Calculated properties

amorphous WO3 with 4.1 OH per nm² (a model of tungsten's native oxide), reaction O-H* + Ru(tmm)(CO)3 → O-Ru(CO)3(tmm·H)* (Ru(tmm)(CO)3 = tricarbonyl(trimethylenemethane)ruthenium), 1.46 nm² cell, gas at 10 Pa; transition-state theory on r2SCAN+rVV10 (remark: this method missed its lab check on sticking probabilities; one patch of a glass that a learned potential made; the product can fall back, so it assumes a further step that takes 1 s); lg(r_net / s⁻¹) per site, competing pathways excluded, T = 150 °C: -3.1; lg(r_net / s⁻¹) per site, competing pathways excluded, T = 250 °C: -4.4; lg(r_net / s⁻¹) per site, competing pathways excluded, T = 350 °C: -5.9; lg(r_net / s⁻¹) per site, competing pathways excluded, T = 450 °C: -7.0
Ru (0001), bare, reaction C4H7O* + H2O → butanal + OH* at a full inhibitor layer of butanal (bound by butanal → C4H7O* + ½ H2; 3.8 per nm²), 1.57 nm² cell, gas at 10 Pa; transition-state theory on rev-vdW-DF2//r2SCAN+rVV10 (remark: r2SCAN+rVV10 missed its lab check on layers' densities and losses; includes a rearrangement of the surface; the loss may only thin the layer); lg(r_net / s⁻¹) per site, competing pathways excluded, T = 150 °C: -1.1; lg(r_net / s⁻¹) per site, competing pathways excluded, T = 250 °C: -0.8; lg(r_net / s⁻¹) per site, competing pathways excluded, T = 350 °C: -0.6; lg(r_net / s⁻¹) per site, competing pathways excluded, T = 450 °C: -0.4
amorphous SiO2 with 4.1 OH per nm², reaction [C11H19O2]* + Ru(EtCp)2 → EtCp* + [C11H19O2]Ru(EtCp)* (Ru(EtCp)2 = bis(ethylcyclopentadienyl)ruthenium) at a full inhibitor layer of 2,2,6,6-tetramethyl-3,5-heptanedione (enol) (bound by Hthd + OH* → C11H19O2* + H2O; 1.4 per nm²), less one molecule per cell,, 1.45 nm² cell, gas at 10 Pa; transition-state theory on optB88-vdW//r2SCAN+rVV10 (remark: not checked against measurements; from a constrained structure, not a true saddle; one patch of a glass that a learned potential made; the final products' energy is unknown; the slab has a lower form; with estimated vibrations); lg(r_net / s⁻¹) per site, competing pathways excluded, T = 150 °C: -62.9; lg(r_net / s⁻¹) per site, competing pathways excluded, T = 250 °C: -50.3; lg(r_net / s⁻¹) per site, competing pathways excluded, T = 350 °C: -42.4
W (110), bare, reaction [C8H18O3P]* + Mo(CO)6 → [C8H18O3P]Mo(CO)5* + CO at a full inhibitor layer of octylphosphonic acid (bound by OctPO3H2 → PC8H18O3* + ½ H2; 5.4 per nm²), less one molecule per cell,, 1.48 nm² cell, gas at 10 Pa; transition-state theory on r2SCAN+rVV10 (remark: not checked against measurements; from a constrained structure, not a true saddle; the final products' energy is unknown; the reference layer relaxed to a lower form; with estimated vibrations); lg(r_net / s⁻¹) per site, competing pathways excluded, T = 150 °C: -57.9; lg(r_net / s⁻¹) per site, competing pathways excluded, T = 250 °C: -47.3; lg(r_net / s⁻¹) per site, competing pathways excluded, T = 350 °C: -40.1
TiN (100), bare, reaction [C5H7O2]* + Hf(NMe2)4 → NMe2* + [C5H7O2]Hf(NMe2)3* (Hf(NMe2)4 = tetrakis(dimethylamido)hafnium) at a full inhibitor layer of acetylacetone (enol) (bound by Hacac → C5H7O2* + ½ H2; 3.4 per nm²), 1.78 nm² cell, gas at 10 Pa; transition-state theory on rev-vdW-DF2//r2SCAN+rVV10 (remark: not checked against measurements; from a constrained structure, not a true saddle; its electronic state is in doubt; the final products' energy is unknown; with estimated vibrations); lg(r_net / s⁻¹) per site, competing pathways excluded, T = 150 °C: -46.3; lg(r_net / s⁻¹) per site, competing pathways excluded, T = 250 °C: -38.9; lg(r_net / s⁻¹) per site, competing pathways excluded, T = 350 °C: -33.8
NH2/NH-terminated amorphous Si3N4 (4.3 NH2/nm², 4.3 NH/nm²), reaction N-H* + Ru(tmm)(CO)3 → N-Ru(CO)3(tmm·H)* (Ru(tmm)(CO)3 = tricarbonyl(trimethylenemethane)ruthenium) at a full inhibitor layer of butyltrihydroxysilane (bound by Si(nBu)(OH)3 + NH2* → SiC4H11O3* + NH3; 3.4 per nm²), less one molecule per cell,, 1.16 nm² cell, gas at 10 Pa; transition-state theory on rev-vdW-DF2//r2SCAN+rVV10 (remark: not checked against measurements; its edge-sharing tetrahedra may be unusually reactive; one patch of a glass that a learned potential made; the product can fall back, so it assumes a further step that takes 1 s; the reference layer relaxed to a lower form; the slab has a lower form; with estimated vibrations); lg(r_net / s⁻¹) per site, competing pathways excluded, T = 150 °C: -24.2; lg(r_net / s⁻¹) per site, competing pathways excluded, T = 250 °C: -22.2; lg(r_net / s⁻¹) per site, competing pathways excluded, T = 350 °C: -20.8
OH-terminated amorphous Al2O3 (7.2 OH nm⁻²), reaction [C5H9O2]* + Mo(CO)6 → [C5H9O2]Mo(CO)5* + CO at a full inhibitor layer of pivalic acid (bound by tBuCOOH + OH* → C5H9O2* + H2O; 3.6 per nm²), 1.11 nm² cell, gas at 10 Pa; transition-state theory on HSE06-D3(BJ)//r2SCAN+rVV10 (remark: not checked against measurements; one patch of a glass that a learned potential made; the slab has a lower form; with estimated vibrations); lg(r_net / s⁻¹) per site, competing pathways excluded, T = 150 °C: -18.6; lg(r_net / s⁻¹) per site, competing pathways excluded, T = 250 °C: -15.1; lg(r_net / s⁻¹) per site, competing pathways excluded, T = 350 °C: -12.7
bare Mo(110), reaction Ru(tmm)(CO)3 → C7H5O3Ru* + H* (by C-H scission; Ru(tmm)(CO)3 = tricarbonyl(trimethylenemethane)ruthenium) at a full inhibitor layer of 3-hexyne (bound by hexyne → C6H9* + ½ H2; 3.3 per nm²), less one molecule per cell,, 1.54 nm² cell, gas at 10 Pa; transition-state theory on rev-vdW-DF2//r2SCAN+rVV10 (remark: not checked against measurements; an unconfirmed saddle; assumes that the H is carried off; with estimated vibrations); lg(r_net / s⁻¹) per site, competing pathways excluded, T = 150 °C: -1.9; lg(r_net / s⁻¹) per site, competing pathways excluded, T = 250 °C: -0.4; lg(r_net / s⁻¹) per site, competing pathways excluded, T = 350 °C: -0.8
OH-terminated amorphous HfO2 (6.7 OH nm⁻²), reaction O-H* + Hf(MeCp)2Me(OMe) → O-Hf(MeCp)2Me* + MeOH (Hf(MeCp)2Me(OMe) = methoxo(methyl)bis(methylcyclopentadienyl)hafnium) at a full inhibitor layer of bis(dimethylamino)dimethylsilane (bound by SiMe2(NMe2)2 + H* → SiC4H12N* + C2H7N; 1.7 per nm²), less one molecule per cell,, 1.19 nm² cell, gas at 10 Pa; transition-state theory on rev-vdW-DF2//r2SCAN+rVV10 (remark: not checked against measurements; a spectator ligand has slipped on or left its metal; one patch of a glass that a learned potential made; with estimated vibrations); lg(r_net / s⁻¹) per site, competing pathways excluded, T = 150 °C: -4.6; lg(r_net / s⁻¹) per site, competing pathways excluded, T = 250 °C: -4.7; lg(r_net / s⁻¹) per site, competing pathways excluded, T = 350 °C: -4.8
hydroxylated monoclinic ZrO2(-111), with 4.5 bridging OH per nm², reaction C6H11* + H2O → C6H12O + H* at a full inhibitor layer of 3-hexyne (bound by hexyne + H* → C6H11*; 3.0 per nm²), 1.33 nm² cell, gas at 10 Pa; transition-state theory on r2SCAN+rVV10 (remark: this method missed its lab check on layers' densities and losses; a higher saddle may lie on the way; with estimated vibrations); lg(r_net / s⁻¹) per site, competing pathways excluded, T = 150 °C: -19.2; lg(r_net / s⁻¹) per site, competing pathways excluded, T = 250 °C: -14.1; lg(r_net / s⁻¹) per site, competing pathways excluded, T = 350 °C: -11.7; lg(r_net / s⁻¹) per site, competing pathways excluded, T = 450 °C: -10.0